First-principles data

r2SCAN + transition-state theory run on interstitial hydrogen in amorphous InGaZnO4, 168-atom sample no. 2 (remark: a learned potential made the glass; the activation energy is too high, to judge by measurements) finished: Ea(D) of the defect (q = +1, 100–400 °C) = 1.12 eV, log D0 (base 10, D0 in cm²/s) from the Arrhenius relation D = D0 exp(-Ea/kT), q = +1, 100 to 400 °C = -2.0